Calculated properties

We ran LDA on Ni3AgCu2 (P3m1) and found that its total magnetic moment per atom is 0.16 μB/atom.
When CsMnRuO6 (P-31m) is calculated with BEEF-vdW (remark: doubtful), the total magnetic moment per atom is 0.21 μB/atom.
When Ru2Ag2Co (R3m) (↑↑↓ spin order) is calculated with WC, the total magnetic moment per atom is 0.11 μB/atom.
We ran rev-vdW-DF2 on MnFeSe2 (P-4m2) (+3% strain along the [001] axis, no transverse cell relaxation) and found that its total magnetic moment per atom is 0.78 μB/atom.
We ran r²SCAN on TiIn2AlO6 (R3) (biaxially strained by -1% in the (0001) plane) and found that its total magnetic moment per atom is 0.09 μB/atom.
We ran TM on MoFe4Au (F-43m) (biaxially strained by -2% in the (001) plane) (remark: doubtful) and found that its total magnetic moment per atom is 1.06 μB/atom.
When Gd2Zn2In (P4/mbm) (using the Gd2Cu2In cell parameters) is calculated with HSE06, the total magnetic moment per atom is 3.05 μB/atom.
We ran HSE06 on MnFe4Al3 (P4/mmm) (-2% uniaxial strain along [001]) and found that its total magnetic moment per atom is 1.87 μB/atom.
We ran rev-vdW-DF2 on NiRe2O8 (P-3) (120° spin-spiral state) and found that its total magnetic moment per atom is 0.00 μB/atom.
We ran r²SCAN on SrMnAl6 (P4/mmm) and found that its total magnetic moment per atom is 0.38 μB/atom.
When elpasolite Cs2NaSmCl6 (at p = 4 GPa) is calculated with r²SCAN, the total magnetic moment per atom is 0.50 μB/atom.
We ran HSE06 on LaCuNb2O7Cl (P4/mmm) and found that its total magnetic moment per atom is 0.08 μB/atom.
We ran r2SCAN+rVV10 on Mn3WO6 (R-3) (remark: not the ground state) and found that its total magnetic moment per atom is 1.50 μB/atom.
When Co3Ni2Cu2 (R3m) (at 9 GPa) is calculated with LDA, the total magnetic moment per atom is 0.81 μB/atom.
We ran HSE06+D3(BJ) on NdTe3 (Cmcm) and found that its total magnetic moment per atom is 0.75 μB/atom.
When RuCo2GeSi2 (Amm2) (-1% strain applied along the [001] axis) is calculated with PBEsol, the total magnetic moment per atom is 0.22 μB/atom.
We ran r2SCAN+D3(BJ) on VBr2I (Ama2) (AFM ↑↑↓↓) and found that its total magnetic moment per atom is 0.00 μB/atom.
We ran PBEsol+SOC on GdScSi (I4/mmm) and found that its total magnetic moment per atom is 2.60 μB/atom.
When FeS (P-6m2) (at 3 GPa) is calculated with r²SCAN (remark: not the ground state), the total magnetic moment per atom is 1.90 μB/atom.
We ran r²SCAN on CrVHfN3 (P3m1) and found that its total magnetic moment per atom is 0.51 μB/atom.
When Ba2CoOsO6 (Fm-3m) is calculated with BEEF-vdW (remark: not the ground state), the total magnetic moment per atom is 0.43 μB/atom.
We ran LDA on VP2S6 (R3) and found that its total magnetic moment per atom is 0.11 μB/atom.
We ran BEEF-vdW on Co2Ni3Pt5Cu6 (P1) (P1 order with 41% unlike pairs) and found that its total magnetic moment per atom is 0.36 μB/atom.
When L21 CeAu2In is calculated with AM05, the total magnetic moment per atom is 0.14 μB/atom.